{"formula": "CuNCO", "sg": "P21/m", "xc": "rev-vdW-DF2", "bulk modulus B_0 [GPa]": 14}
{"formula": "BaCF", "sg": "C2/m", "xc": "r2SCAN meta-GGA", "a [Å]": 7.717, "length of lattice vector b [Å]": 4.382, "cell parameter along the c axis [Å]": 7.657, "mass per unit volume [g/cm^3]": 4.334, "nearest-neighbor distance averaged over all atoms [Å]": 2.186, "∠(a, c) of the conventional cell [°]": 94.80}
{"formula": "Pd₅Pt", "sg": "Cmmm", "xc": "DFT (PBEsol)", "remark": "without LO-TO splitting", "top zone-centre optical mode [1/cm]": 225}
{"formula": "TcBa₂H₇", "sg": "Cm", "case": "+2.25% shear strain between [001] and [010]", "xc": "HSE06 hybrid DFT", "calculated E_g [eV]": 2.7}
{"formula": "Ti₂CaSrO₆", "sg": "R3", "xc": "RS-DDH", "calculated E_g [eV]": 5.9}
{"formula": "TiGe", "sg": "P4/mmm", "xc": "PET-OMat-S (machine-learned potential)", "V/N [A^3/atom]": 16}
{"formula": "BiLaO₂S", "sg": "P3m1", "xc": "PET-OMAD-S (machine-learned potential)", "remark": "without LO-TO splitting", "top zone-centre optical mode [1/cm]": 365}
{"formula": "RhYC₂", "sg": "Amm2", "case": "+2% uniaxial strain along [010]", "xc": "OFR2", "D(E) averaged from about 0.2 eV below to about 0.2 eV above E_F [states/eV per atom]": 0.205, "⟨v_F⟩ [10⁵ m/s]": 3.532, "E_strained − E_unstrained [meV per atom]": 3.258, "stress along the uniaxial loading direction (positive for tension) [GPa]": 4.121}
{"formula": "GaSc₃O", "sg": "P6₃/mmc", "xc": "HISS", "remark": "doubtful: it includes the strain energy of another functional's geometry", "relative total energy (Pm3̄m phase taken as zero) [meV per atom]": 6.60}
{"formula": "Ir₂ZnTe₄", "sg": "Fd3̄m", "xc": "SCAN0", "calculated E_g (direct) [eV]": 2.203}
{"formula": "Co2CrSe4", "sg": "P-42m", "xc": "r2SCAN+rVV10", "remark": "doubtful; without LO-TO splitting", "top zone-centre optical mode [1/cm]": 391}
{"formula": "SiO2", "sg": "P21/c", "case": "-2.4% biaxial strain in the (001) plane", "xc": "r2SCAN meta-GGA", "d_max from Si to its first coordination shell [Å]": 1.615}
{"formula": "Ba2Al3Si", "sg": "P-6m2", "xc": "r2SCAN meta-GGA", "mass per unit volume [g/cm^3]": 3.571, "nearest-neighbor distance averaged over all atoms [Å]": 2.929, "a [Å]": 4.442, "cell parameter along the c axis [Å]": 10.44, "average distance from the Al site to its 3 nearest neighbors [Å]": 2.564}
{"formula": "Zn₂AgZr", "sg": "Fm3̄m", "xc": "PET-OMat-S (machine-learned potential)", "bulk modulus B_0 [GPa]": 102}
{"formula": "Ga5P3Sb2", "sg": "I-4m2", "case": "on the lattice of In5P3Sb2", "xc": "r2SCAN meta-GGA", "nearest-neighbor distance averaged over all atoms [Å]": 2.653, "average distance from the Ga site to its 4 nearest neighbors [Å]": 2.672}
{"formula": "enargite Cu₃AsS₄", "case": "+1% biaxial strain in the (100) plane, other dimensions held", "xc": "DFT (PBEsol)", "D(E) averaged from about 0.4 eV below to about 0.4 eV above E_F [states/eV per atom]": 0.239, "E_strained − E_unstrained [meV per atom]": 2.242, "direction-averaged in-plane stress σ_ip (positive for tension) [GPa]": 1.946}